Calculated properties

[SevenNet-0 (machine-learned potential)] Ti2CoP [Amm2] (remark: without LO-TO splitting): maximum zone-center phonon frequency (no LO-TO splitting) = 340 cm-1